HSE06 on r²SCAN geometries gives an O atom (bonded to 2 In and 1 Ga; 3.97 Å from the defect) at interstitial H (charge -1; as H on metal; nearest metals Zn at 1.7 Å, In at 1.8 Å, Zn at 2.8 Å, In at 2.8 Å and Ga at 2.9 Å) in amorphous form of InGaZnO₄ (remark: such values missed their lab check; a learned potential made the glass; usually not the lowest form at this charge) a C_Q (e²qQ/h) of ¹⁷O of 6.04 MHz.